Calculated properties

Within DD-r2SCAN, the (N(O)–N(O)) defect complex in indium gallium zinc oxide [P2/m] (cation-ordered supercell, global-minimum configuration found per charge state) (remark: the supercell may bias an open shell's anisotropy; not checked against measurements) is found to have a lowest principal value of the elastic dipole (positive if it expands the crystal) (charge +1, Fermi level at the valence band top) of -5.8 eV, a middle principal value of the elastic dipole (positive if it expands the crystal) (charge +1, Fermi level at the valence band top) of -1.0 eV and a highest principal value of the elastic dipole (positive if it expands the crystal) (charge +1, Fermi level at the valence band top) of 17.4 eV. The etch step (*O)2SiF2 + HF(g) + HF(g) → (*O)SiF3 + *OH + HF(g) (HF breaking the Si-O back bond, with a second HF as the proton's relay) on amorphous SiO2 surface with 4.1 OH nm⁻² (Si site with initial d(Si–F) = 1.58, 1.58 Å and d(Si–O) = 1.59, 1.61 Å, 1.45 nm² supercell) was studied in HSE06-D3(BJ)//r2SCAN+rVV10 (remark: not checked against measurements; a better way to the gas may need less; one patch of a glass that a learned potential made; one site of one small amorphous model; the reference surface relaxed to a lower form; the surface is metastable, as it has a lower form), where its desorption energy of the gaseous product equals 0.67 eV.